Formula; Space group; System; Method; Remark; Formation energy [eV per atom]; experiment
SnAlAgO4; I-4, No. 82; -; r2SCAN; -; -1.8; -
ordered TiSi0.5Ge1.5; C2, No. 5; -; LDA; doubtful: it includes the strain energy of another functional's geometry; -0.5; -
FeAu5; C2/m; -; PBEsol; -; 0.1; -
MoTi2S2Se4; P3m1, No. 156; -; r²SCAN+rVV10; -; -1.1; -
TiRuBi2O6; R-3m, No. 166; -; rSCAN; doubtful: it includes the strain energy of another functional's geometry; -1.7; -
TlInSe; C2/m; -; HSE06; doubtful: it includes the strain energy of another functional's geometry; -0.4; -
ordered Cs0.5Rb0.5CaBi; P4mm, No. 99; -; PET-OMat-S (machine-learned potential); -; -0.7; -
PdSi2; C2/m, No. 12; -; MS-B86bl; doubtful: it includes the strain energy of another functional's geometry; -0.2; -
C16H48Ge4Tl2P2; P-1; -; SOGGA; doubtful: it includes the strain energy of another functional's geometry; -0.1; -
ordered TaSi0.5Ge0.5; Pmc2_1, No. 26; -; PET-OMat-S (machine-learned potential); -; -0.2; -
Pb2ScLiO6; R3, No. 146; -; r2SCAN; -; -1.9; -
Ga4Al3Sb4As3; Imm2; -; LDA; -; -0.2; -
HfTiSe2Te2; P3m1; -; r²SCAN+D3(BJ); -; -1.2; -
SrWF6; Fm-3m; started as I4/m; PET-MAD-S 1.6 (machine-learned potential); -; -3.1; -
Hg5S3Se2; Cm; -; PET-OMAD-S (machine-learned potential); -; -0.2; -
C10H10Br6IN2P; C2/m, No. 12; -; r²SCAN+D3(BJ); -; -0.2; -
Mn6AlGe; P-6m2; -; MACE-MPA-0 (machine-learned potential); not the ground state; -0.1; -
CdRh7; Fm-3m, No. 225; -; N12; -; 0.0; -
Ni2Si3; P-4c2, No. 116; -; r2SCAN; -; -0.1; -
Hg2Cu9Ge; P4/mmm, No. 123; -; r²SCAN+SOC; -; 0.1; -
NiPbH6; R-3m; -; HSE06; doubtful: it includes the strain energy of another functional's geometry; 0.2; -
WVTe4; Cmm2; -; r²SCAN+rVV10; -; -0.2; -
BaSr2BN3; P4/mmm, No. 123; -; rSCAN; doubtful: it includes the strain energy of another functional's geometry; -1.0; -
Sn2GeCuSe4; Pm, No. 6; -; rVV10; -; -0.3; -
Cu2Fe3Ni3; Cmmm, No. 65; -; HSE06; -; 0.0; -
InAl2B2As5; R3m; -; r2SCAN; -; -0.1; -
Sc4Sb2PTe; P4/mmm, No. 123; -; PET-OMAD-S (machine-learned potential); -; -1.1; -
WCu3Ni4; I4/mmm; -; MACE-MPA-0 (machine-learned potential); -; 0.0; -
Cd2SnSiAs4; Ama2; -; SCAN; doubtful: it includes the strain energy of another functional's geometry; -0.1; -
ordered Mg0.25Cd0.75S; R3m, No. 160; -; PBEsol; -; -0.8; -
Al5Cu3; C2/m, No. 12; -; PET-OMat-S (machine-learned potential); -; -0.1; -
Cu2SnTe3; P21/m; -; r²SCAN+D3(BJ); doubtful: it includes the strain energy of another functional's geometry; 0.0; Cu2SnTe3 (phase not stated): formation enthalpy -118.7 kJ/mol (298 K, EMF)